When an As_{S} center (site 4 of 5) in triclinic ordered BaSe0.75S1.25 (space group P1) (on 1 of 15 sublattice sites) is calculated with r2SCAN, the substitution energy is 1.61 eV.
We ran PET-MAD-S 1.6 (machine-learned potential) on Se substituting for As (next to 2 Cd and 2 Sb) in Cd2SbTaAs4 (space group Pmm2) (1 in 16) and found that its substitution energy is -0.81 eV.
We ran MACE-MPA-0 (machine-learned potential) on a Sb_{Se} center (site 2 of 2) in orthorhombic Zn5S2Se2Te (space group Imm2) (on 1 of 6 sublattice sites) and found that its substitution energy is 2.15 eV.
We ran LDA on Al substituting for W (site 2 of 2) in W2MoVS8 (space group Pmm2) (1 in 4) (remark: doubtful: it includes the strain energy of another functional's geometry) and found that its substitution energy is 2.51 eV.